According to WC, In2AlGaS4 (C2, no. 5) has a calculated Eg of 0.36 eV. According to N12-SX, VInAsF6 (P3, no. 143) (on the lattice of VInSbF6) has a calculated Eg of 2.56 eV. According to rMGGAC, ordered Ba0.5Ca0.5Si2 (C222_1, no. 20) has a calculated Eg of 0.00 eV. According to DD-r2SCANH, 2H-zinc(II) sulfide (at 2 GPa) has a calculated Eg of 4.03 eV. As measured, ZnS (2H, P63mc) at ambient pressure has a band gap of 3.91 eV (2 K, gap at Gamma). According to SCAN+rVV10, Nb4Mo3Pt (Pmmm) has a calculated Eg of 0.00 eV. At the DFT (r2SCAN) level, K2CaMgAs2 (P-4m2, no. 115) shows a calculated Eg of 1.70 eV. At the revTPSS level, MoAs2 (molybdenum diarsenide) (C2/m, no. 12) shows a calculated Eg of 0.00 eV. Experiment gives it a band gap of 0 eV (a metal, no gap). At the DFT-PBEsol level, PbZn2Te3 (Imm2, no. 44) shows a calculated Eg of 0.84 eV. At the hybrid DFT (HSE06) level, Ga5N3P2 (R-3m) shows a calculated Eg of 0.00 eV. At the hybrid DFT (HSE06) level, Co3N (P6322) (-2.25% biaxial strain in the (11-20) plane) (remark: doubtful: the cell isn't fully relaxed) shows a calculated Eg of 0.00 eV. According to HISS, CoNi7 (Fm-3m, no. 225) has a calculated Eg of 0.00 eV. According to DFT-PBEsol, K2ZnCdSTe2 (Cm, no. 8) has a calculated Eg of 1.60 eV. At the hybrid DFT (HSE06) level, LaAuTe2 (Pnnm, no. 58) shows a calculated Eg of 2.00 eV. At the DFT (LDA) level, Cu2CdSnS2TeSe (P1) shows a calculated Eg of 0.00 eV. At the hybrid DFT (HSE06) level, MgPt2In (P4/mmm, no. 123) (on the lattice of MgNi2In) shows a calculated Eg of 0.00 eV. According to DD-r2SCANH, CuAu-ordered Ga0.5Al0.5N (+3.38% shear strain between [100] and [001]) has a calculated Eg of 4.70 eV.